First-principles data

NdBi3O4Br4 [Amm2] was studied in HSE06 (remark: 4f levels left out), where its calculated E$_{g}$^dir equals 3.29 eV. Ca$_{2}$RhCu$_{3}$Ge$_{4}$ [P$\bar{4}$m2, No. 115] was studied in r²SCAN, where its width of the hyperbolic frequency range equals 0.00 eV and its average imaginary part of the interband relative permittivity (800–2500 nm) equals 36. Within r²SCAN, NbGe$_{2}$ [I4/mmm, No. 139] is found to have a CIELAB lightness L* of 78, an a* value of 0.00, a b* of -3 and a CIE 1976 a,b chroma of 3. In$_{3}$AsS$_{3}$ [Cm, No. 8] was studied in r2SCAN+rVV10, where its shear modulus equals 15.2 GPa, its Young's modulus (Y) equals 39.3 GPa, its Poisson coefficient equals 0.30, its calculated density equals 4.47 g/cm3, its bulk modulus (K) equals 30.8 GPa and its universal elastic anisotropy index equals 2.1.